Q: What does HSE06 ΔSCF on r2SCAN geometries give for an In atom (with a share of the trapped electrons; neighbours O at 2.09, 2.17, 2.23 and 2.46 Å; nearest metal In at 2.96 Å; 2.99 Å from the defect) at interstitial H (charge -1; as a hydroxyl; nearest metals Ga at 2.5 Å, In at 2.6 Å, Zn at 2.8 Å, In at 3.0 Å and In at 3.1 Å) in amorphous InGaZnO₄ with a low mass density of 5.24 g cm⁻³ (remark: not checked against measurements; a learned potential made the glass; metals trap two of the electrons, and in HSE06 such forms are almost never as stable as charge +1; without the cell's charged background, about 0.2 eV higher per unit of positive charge)?
A: The In 3d core-level shift (CLS) from the mean In binding energy in the pristine film is -0.12 eV.